First-principles data

Formula, Case, Theory, Remark, Result
Si(001)-(2×1)-H surface with the in-plane lattice strained −1.5% from its unstrained value, "reaction Ge2H6(g) + H* → GeH3* + GeH4(g) (exchange with a surface group; the molecule's Ge atom gives one of its own H atoms to the leaving group, and takes the surface's) at a surface Si atom, A = 2.29 nm² per surface cell", ωB97M-V//r2SCAN+rVV10 with a CCSD(T) cluster correction, not checked against measurements, "activation barrier (from the adsorbed state) 1.93 eV; transition-state energy (relative to the separated reactants) 1.49 eV; reverse barrier (from the adsorbed products) 1.86 eV; overall barrier (largest rise from any state to a later one, desorption included) 1.93 eV"
Si0.5Ge0.5(100)-(2×1):H (1 H per dimer atom), "reaction Si-H* + Si2H6 → Si-SiH2(SiH3)* + H2, A = 1.22 nm² per cell", ωB97M-V//r2SCAN+rVV10, r2SCAN+rVV10 missed its lab check on barriers; one random arrangement of the alloy; other bonds change too, activation barrier (from the adsorbed state) 2.55 eV; transition-state energy (relative to the separated reactants) 2.05 eV
α-cristobalite SiO2(101) with 4.9 F per nm², "ligand transfer F* + AlCl2(CH3) → Cl* + AlFCl(CH3), which hands Cl to a top Si atom (originally bonded to 3 O and 1 F), 1.63 nm² cell", ωB97M-V//r2SCAN+rVV10, r2SCAN+rVV10 missed its lab check on barriers; a higher saddle may lie on the way, "activation barrier (from the adsorbed state) 0.89 eV; transition-state energy (relative to the separated reactants) 0.22 eV; reverse barrier (from the adsorbed products) 0.27 eV; overall barrier (largest rise from any state to a later one, desorption included) 0.94 eV"
bare Mo(110) slab, "reaction HfCp(OMe)3 → C8H13HfO3* + H* (by C-H scission; HfCp(OMe)3 = (cyclopentadienyl)trimethoxohafnium), A = 1.12 nm² per cell", optB88-vdW//r2SCAN+rVV10, r2SCAN+rVV10 missed its lab check on barriers, activation barrier (from the adsorbed state) 0.70 eV; transition-state energy (relative to the separated reactants) -2.30 eV
clean Ge(001)-(2×1), "reaction Ge2H6(g) → Ge2H5* + H* (dissociative adsorption) at the two atoms of one dimer (bare Ge and bare Ge), A = 2.56 nm² per surface cell", HSE06-D3(BJ)//r2SCAN+rVV10, r2SCAN+rVV10 missed its lab check on barriers, activation barrier (from the adsorbed state) 0.68 eV; transition-state energy (relative to the separated reactants) -0.11 eV; reverse barrier 2.02 eV; overall barrier (largest rise from any state to a later one) 0.68 eV
β-Si3N4(0001) surface with 6.0 NH2 groups and 6.0 NH groups per nm², "etch step (*N)2(*NH)SiF + HF(g) + H2O(g) → (*N)2SiF2···*NH2 + H2O(g) (HF adding across the Si-N back bond (to *NH), with H2O as the proton's relay; biaxially strained by +4%), simulation cell of 1.62 nm²", HSE06-D3(BJ)//r2SCAN+rVV10, r2SCAN+rVV10 missed its lab check on barriers; the saddle covers only part of the step, "activation barrier (from the adsorbed state) 1.25 eV; transition-state energy (relative to the separated reactants) 0.08 eV; reverse barrier (from the adsorbed products) 0.56 eV; overall barrier (largest rise from any state to a later one, desorption included) 1.27 eV"
pristine anatase TiO2(101), "etch step CCl4(g) → CCl3 (near the surface, with no covalent bond to it) + Cl (on 1 Ti), where the CCl3 is held as a cation (CCl4 breaking its C-Cl bond), surface area of 1.16 nm² per cell", rev-vdW-DF2//r2SCAN+rVV10, not checked against measurements; the saddle may be that of another motion, activation barrier (from the adsorbed state) 1.21 eV; transition-state energy (relative to the separated reactants) 0.75 eV; reverse barrier 0.18 eV; overall barrier (largest rise from any state to a later one) 1.21 eV
pristine (100) surface of TiN, "reaction acetone → C3H5O* + H* (by C-H scission, on the surface's metal atoms), A = 1.16 nm² per cell", r2SCAN+rVV10, this method missed its lab check on barriers, activation barrier (from the adsorbed state) 1.15 eV; transition-state energy (relative to the separated reactants) -0.17 eV